Simulation summary

Compound  Symmetry  System  Theory  Result
Cs3Li2Br3Cl2  I4/mmm  -  hybrid DFT (HSE06)  theoretical least direct gap 5.75 eV; theoretical band gap with spin-orbit coupling 5.56 eV; theoretical least direct gap with spin-orbit coupling 5.56 eV
Li2NiW2O8  P-1, no. 2  -  r2SCAN+U  magnetic moment 0.00 μB/atom
Pu2Ni2Sn  P4/mbm, no. 127  119Sn Mössbauer effect  DFT (r2SCAN)  field gradient's asymmetry (Sn) 0.00
SrLa5Mg6  Immm  -  DFT (r2SCAN)  elastic constant (C11) 67.9 GPa; elastic constant (C12) 24.7 GPa; elastic constant (C13) -0.1 GPa; elastic constant (C22) 39.9 GPa; elastic constant (C23) 26.1 GPa; elastic constant (C33) 67.6 GPa